DFT results

Formula  System  Theory  Remark  Result
amorphous In-Ga-Zn-O (In:Ga:Zn = 1:1:2)  O atom (neighbours Zn at 1.99 Å (which has 4 O), Zn at 2.06 Å (4 O), In at 2.10 Å (5 O), In at 2.12 Å (4 O); 2.98 Å from the defect) at an O vacancy holding one H (charge 0; as H on metal; the missing O was bonded to 1 In and 3 Zn; nearest metals Zn at 1.7 Å, In at 1.9 Å, Zn at 2.1 Å, Zn at 2.6 Å and Zn at 3.5 Å)  LAK on r2SCAN geometries  a learned potential made the glass; it may ionize in a larger cell; this form is never the stable one in HSE06  net s spin on the atom (in its PAW sphere) 0.006 electrons; net p spin on the atom (in its PAW sphere) 0.045 electrons
amorphous oxide of Ga and Zn in the atomic ratio 1:1  H atom (neighbours Zn at 1.68 Å (which has 5 O); nearest O at 2.38 and 2.49 Å) with the most spin in its sphere at interstitial H (charge 0; as H on metal; nearest metals Zn at 1.7 Å, Zn at 2.4 Å, Ga at 2.6 Å, Zn at 2.9 Å and Ga at 3.0 Å)  r²SCAN  a learned potential made the glass; this form is never the stable one in HSE06  net s spin on the atom (in its PAW sphere) 0.236 electrons
amorphous In-Ga-Zn oxide (In:Ga:Zn = 2:1:1)  O atom (neighbours Zn at 1.90 Å (which has 3 O), Zn at 2.01 Å (4 O), In at 2.11 Å (4 O), In at 2.33 Å (6 O); 2.67 Å from the defect) at an O vacancy (charge +1; the missing O was bonded to 2 In and 2 Zn; nearest metals In at 2.1 Å, Zn at 2.2 Å, In at 2.3 Å, Zn at 2.5 Å and Zn at 3.5 Å)  r²SCAN  a learned potential made the glass; it may ionize in a larger cell; this form is never the stable one in HSE06  net s spin on the atom (in its PAW sphere) 0.008 electrons; net p spin on the atom (in its PAW sphere) 0.049 electrons
InGaZnO₄ (amorphous, low density, 5.24 g/cm³)  H atom (neighbours Zn at 1.57 Å (which has 2 O), In at 2.08 Å (4 O); nearest O at 2.75 and 2.81 Å) at an O vacancy holding one H (charge 0; as H on metal; the missing O was bonded to 1 In and 2 Zn; nearest metals Zn at 1.8 Å, In at 1.9 Å, Zn at 2.1 Å, Zn at 2.5 Å and Zn at 3.2 Å)  LAK on r2SCAN geometries  a learned potential made the glass; this form is never the stable one in HSE06  net s spin on the atom (in its PAW sphere) 0.001 electrons
amorphous oxide of In and Ga in the atomic ratio 1:1  In atom (neighbours O at 2.02, 2.05, 2.17, 2.28 and 2.49 Å; nearest metal Ga at 3.18 Å; 1.97 Å from the defect) at an O vacancy (charge +1; the missing O was bonded to 3 In; nearest metals In at 2.0 Å, In at 2.1 Å, In at 2.5 Å, Ga at 3.4 Å and In at 3.4 Å)  r²SCAN  a learned potential made the glass; this form is never the stable one in HSE06  net s spin on the atom (in its PAW sphere) 0.018 electrons; net p spin on the atom (in its PAW sphere) 0.023 electrons; net d spin on the atom (in its PAW sphere) 0.013 electrons
amorphous oxide of In and Ga in the atomic ratio 1:5  Ga atom (neighbours O at 1.81, 1.86, 1.86 and 1.90 Å; H at 2.18 Å; nearest metal Ga at 2.93 Å; 2.18 Å from the defect) at interstitial H (charge 0; as H on metal; nearest metals Ga at 2.2 Å, In at 2.8 Å, Ga at 2.8 Å, Ga at 3.0 Å and Ga at 3.1 Å)  LAK on r2SCAN geometries  a learned potential made the glass; the structure isn't a minimum in HSE06; this form is never the stable one in HSE06  net s spin on the atom (in its PAW sphere) -0.008 electrons; net p spin on the atom (in its PAW sphere) -0.005 electrons; net d spin on the atom (in its PAW sphere) 0.011 electrons
amorphous In-Ga-Zn-O (In:Ga:Zn = 3:1:1)  H atom (neighbours In at 1.84 Å (which has 5 O), In at 1.96 Å (4 O); nearest O at 2.79 and 2.80 Å) at an O vacancy holding one H (charge 0; as H on metal; the missing O was bonded to 3 In; nearest metals In at 2.0 Å, In at 2.1 Å, In at 2.1 Å, Ga at 3.5 Å and In at 3.8 Å)  LAK on r2SCAN geometries  a learned potential made the glass; it may ionize in a larger cell; this form is never the stable one in HSE06  net s spin on the atom (in its PAW sphere) 0.026 electrons
amorphous oxide of Ga and Zn in the atomic ratio 5:1  O atom (neighbours Ga at 1.84 Å (which has 4 O), Ga at 1.86 Å (3 O), Ga at 1.94 Å (5 O); 3.21 Å from the defect) at an O vacancy holding one H (charge 0; as H on metal; the missing O was bonded to 3 Ga; nearest metals Ga at 1.6 Å, Ga at 1.8 Å, Ga at 2.0 Å, Ga at 3.5 Å and Ga at 3.5 Å)  HSE06 on r2SCAN geometries  a learned potential made the glass; the structure isn't a minimum in HSE06; this form is never the stable one in HSE06  net s spin on the atom (in its PAW sphere) 0.005 electrons; net p spin on the atom (in its PAW sphere) 0.063 electrons
amorphous In-Ga-Zn-O (In:Ga:Zn = 1:3:6)  O atom (neighbours Ga at 1.80 Å (which has 3 O), Ga at 1.89 Å (4 O), Zn at 2.13 Å (4 O); 2.6 Å from the defect) at an O vacancy (charge +1; the missing O was bonded to 1 Ga and 3 Zn; nearest metals Ga at 1.8 Å, Zn at 1.9 Å, Zn at 2.1 Å, Zn at 2.6 Å and Ga at 3.1 Å)  LAK on r2SCAN geometries  a learned potential made the glass; this form is never the stable one in HSE06  net s spin on the atom (in its PAW sphere) 0.011 electrons; net p spin on the atom (in its PAW sphere) 0.080 electrons
amorphous form of Ga₂O₃  Ga atom (neighbours O at 1.87, 1.88, 1.91 and 2.05 Å; nearest metal Ga at 2.75 Å; 1.94 Å from the defect) at an O vacancy holding one H (charge 0; as H on metal; the missing O was bonded to 3 Ga; nearest metals Ga at 1.8 Å, Ga at 1.9 Å, Ga at 2.1 Å, Ga at 3.1 Å and Ga at 3.3 Å)  r²SCAN  a learned potential made the glass; this form is never the stable one in HSE06  net s spin on the atom (in its PAW sphere) 0.044 electrons; net p spin on the atom (in its PAW sphere) 0.045 electrons; net d spin on the atom (in its PAW sphere) 0.009 electrons
amorphous oxide of Ga and Zn in the atomic ratio 1:5  O atom (neighbours Zn at 1.89 Å (which has 4 O), Zn at 1.89 Å (3 O), Zn at 1.91 Å (4 O); 3.76 Å from the defect) at an O vacancy (charge +1; the missing O was bonded to 4 Zn; nearest metals Zn at 1.6 Å, Zn at 2.1 Å, Zn at 2.7 Å, Zn at 2.7 Å and Ga at 3.2 Å)  r²SCAN  a learned potential made the glass; this form is never the stable one in HSE06  net s spin on the atom (in its PAW sphere) 0.003 electrons; net p spin on the atom (in its PAW sphere) 0.038 electrons
amorphous In-Ga-Zn-O (In:Ga:Zn = 1:1:4)  Zn atom (neighbours O at 1.89, 1.95 and 1.99 Å; nearest metal Zn at 2.89 Å; 1.95 Å from the defect) at an O vacancy (charge +1; the missing O was bonded to 1 In and 3 Zn; nearest metals Zn at 1.7 Å, Zn at 1.9 Å, In at 2.1 Å, Zn at 2.5 Å and Ga at 3.6 Å)  r²SCAN  a learned potential made the glass; it may ionize in a larger cell; this form is never the stable one in HSE06  net s spin on the atom (in its PAW sphere) 0.019 electrons; net p spin on the atom (in its PAW sphere) 0.024 electrons; net d spin on the atom (in its PAW sphere) 0.011 electrons
amorphous In-Ga-Zn-O (In:Ga:Zn = 2:1:3)  In atom (neighbours O at 2.09, 2.20, 2.24, 2.27 and 2.31 Å; nearest metal Zn at 2.96 Å; 1.83 Å from the defect) at an O vacancy holding one H (charge 0; as H on metal; the missing O was bonded to 2 In, 1 Ga and 1 Zn; nearest metals In at 1.7 Å, In at 1.8 Å, Ga at 2.5 Å, Zn at 2.6 Å and Zn at 3.2 Å)  LAK on r2SCAN geometries  a learned potential made the glass; this form is never the stable one in HSE06  net s spin on the atom (in its PAW sphere) 0.051 electrons; net p spin on the atom (in its PAW sphere) 0.054 electrons; net d spin on the atom (in its PAW sphere) 0.015 electrons
amorphous In-Ga-Zn-O (In:Ga:Zn = 5:1:3)  In atom (neighbours O at 2.10, 2.18, 2.19, 2.20, 2.24 and 2.35 Å; nearest metal In at 3.12 Å; 2.69 Å from the defect) at interstitial H (charge 0; as H on metal; nearest metals Zn at 1.8 Å, In at 2.0 Å, In at 2.7 Å, Zn at 2.9 Å and Zn at 3.6 Å)  r²SCAN  a learned potential made the glass; the structure isn't a minimum in HSE06; this form is never the stable one in HSE06  net s spin on the atom (in its PAW sphere) -0.002 electrons; net p spin on the atom (in its PAW sphere) -0.002 electrons; net d spin on the atom (in its PAW sphere) 0.000 electrons
amorphous oxide of In and Zn in the atomic ratio 1:2  In atom (neighbours O at 2.05, 2.05, 2.08 and 2.10 Å; nearest metal Zn at 3.06 Å; 2.52 Å from the defect) at an O vacancy (charge +1; the missing O was bonded to 4 In; nearest metals In at 1.9 Å, In at 2.0 Å, In at 2.5 Å, Zn at 2.9 Å and In at 3.0 Å)  HSE06 on r2SCAN geometries  a learned potential made the glass; it may ionize in a larger cell; this form is never the stable one in HSE06  net s spin on the atom (in its PAW sphere) 0.002 electrons; net p spin on the atom (in its PAW sphere) -0.001 electrons; net d spin on the atom (in its PAW sphere) 0.002 electrons
amorphous In-Ga-Zn oxide (In:Ga:Zn = 3:2:1)  O atom (neighbours Ga at 1.93 Å (which has 4 O), In at 2.25 Å (6 O), Zn at 2.25 Å (5 O), In at 2.32 Å (5 O), In at 2.55 Å (6 O); 2.96 Å from the defect) at an O vacancy (charge +1; the missing O was bonded to 1 In, 1 Ga and 1 Zn; nearest metals In at 2.2 Å, Ga at 2.5 Å, Zn at 2.6 Å, Zn at 2.7 Å and In at 3.4 Å)  HSE06 on r2SCAN geometries  a learned potential made the glass; it may ionize in a larger cell; this form is never the stable one in HSE06  net s spin on the atom (in its PAW sphere) 0.015 electrons; net p spin on the atom (in its PAW sphere) 0.019 electrons